Simulation summary

| compound | space group | case | method | CQ(⁶⁹Ga) [MHz] | asymmetry parameter of the electric-field-gradient (EFG) tensor | N↑ − N↓ in the atom's Voronoi cell [electrons] | PAW-sphere s spin population of the atom [electrons] | p contribution to the site's PAW-sphere spin magnetisation [electrons] | integrated d spin density inside the atomic PAW sphere [electrons] |
|---|---|---|---|---|---|---|---|---|---|
| wurtzite gallium mononitride | P6₃mc | As_N–V_N center, charge 0, spin 1/2, about Cs symmetry, nucleus: Ga with 4 N at 1.94 to 1.96 Å, 5.56 Å from the atom with the most spin, mean of 2 alike | HSE06 | 6.30 | 0.31 | 0.005 | 0.002 | 0.002 | 0.001 |